Simulation summary

- (110) cubic RhRuZrHf surface (space group F4̄3m, #216), t_film = 9.1 Å: DFT-PBEsol γ_surf 1.91 J/m2
- monoclinic Pt₂VSe₄Te₂ (space group C2/m, #12): HSE06+D3(BJ) DOS within ~0.4 eV of E_F 0.218 states/eV per atom, spin polarization near E_F 8.43 %, largest local spin magnetic moment μ_spin 1.881 μ_B
- alpha-Ga2O3 (space group R-3c), Zn substituting for Ga, 1 in 16: r2SCAN+D3(BJ) total magnetic moment per cell 1 μ_B, largest local spin magnetic moment μ_spin 0.108 μ_B
- Hf2Fe2IrRhAl2 (space group P-4m2): N12 DOS within ~0.4 eV of E_F 0.234 states/eV per atom